Calculated properties

compound, case, theory, remark, result
Ta-site Sb in amorphous Ta₇₅Si₂₅, mean over sites, PBEsol on r²SCAN geometries, not checked against measurements; a learned potential made the glass; some hops end in hardly any well; only 2 sites gave a value; sites were chosen for an easy hop of the host's atom, barrier to jump into a neighbouring Ta vacancy 0.46 eV; relative activation energy for vacancy hopping vs Ta (barrier difference less binding) -0.23 eV
Ta-site B in amorphous Ta₄N, mean over sites, RPBE on r²SCAN geometries, not checked against measurements; a learned potential made the glass; sites were chosen for an easy hop of the host's atom, barrier to jump into a neighbouring Ta vacancy 1.06 eV
Ta-site Zn in amorphous Ta₅₀C₂₅N₂₅, mean over sites, DFT (r2SCAN), not checked against measurements; a learned potential made the glass; only 2 sites gave a value; sites were chosen for an easy hop of the host's atom, barrier to jump into a neighbouring Ta vacancy 0.15 eV
Bi on Ta's site in amorphous Ta4N, mean over sites, RPBE on r²SCAN geometries, not checked against measurements; a learned potential made the glass; other atoms move most in some hops; only 2 sites gave a value; sites were chosen for an easy hop of the host's atom, barrier to jump into a neighbouring Ta vacancy 1.10 eV
Ta-site Ir in amorphous Ru₅₀Ta₅₀, mean over sites, RPBE on r²SCAN geometries, not checked against measurements; a learned potential made the glass; only 1 site gave a value; sites were chosen for an easy hop of the host's atom, barrier to jump into a neighbouring Ta vacancy 1.41 eV
Ta-site Pd in amorphous Ta₅₀N₃₂O₁₈, mean over sites, RPBE on r²SCAN geometries, not checked against measurements; a learned potential made the glass; some hops end in hardly any well; sites were chosen for an easy hop of the host's atom, barrier to jump into a neighbouring Ta vacancy 1.83 eV